Simulation summary

formula; system; method; remark; result
substrate-free Hf0.5Zr0.5O2 film with a thickness of 6 cation layers, cut parallel to the (100) plane of the polar Pca21 crystal; spontaneous polarization along c, Hf/Zr/Hf/Zr plane sequence, top and bottom surfaces each with 2 HCl added per 26 Å²; r2SCAN on r2SCAN+rVV10 geometries; not checked against measurements; "E_surf (mean of both faces, relative to the crystal and free HCl at 0 K) -0.02 J m⁻²; E_form from bulk monoclinic P21/c and free molecular HCl at 0 K 50.2 meV per cation; energy of the uncleaved crystal above the bulk monoclinic phase (space group P21/c) 54.6 meV per cation; average adsorption energy E_ads per HCl molecule, referenced to the clean slab (negative if favourable) -1.288 eV"
a free-standing (010) film of 6 cation layers cut from monoclinic (P21/c) HfO2; with 1 HF taken up on each face per 26 Å² cell; HSE06 on r2SCAN+rVV10 geometries; not checked against measurements; "E_surf (mean of both faces, relative to the crystal and free HF at 0 K) 0.34 J m⁻²; E_form from bulk monoclinic P21/c and free molecular HF at 0 K 93.9 meV per cation; average adsorption energy E_ads per HF molecule, referenced to the clean slab (negative if favourable) -1.790 eV"
substrate-free ZrO2 film with a thickness of 6 cation layers, cut parallel to the (100) plane of the polar Pca21 crystal; polar c axis, bare surfaces; r2SCAN on r2SCAN+rVV10 geometries; not checked against measurements; "E_surf (mean of both faces) 1.50 J m⁻²; ΔE_tot w.r.t. the bulk P21/c phase 452.9 meV per cation; energy of the uncleaved crystal above the bulk monoclinic phase (space group P21/c) 50.0 meV per cation; magnitude of the vacuum-level step across the film 0.00 eV"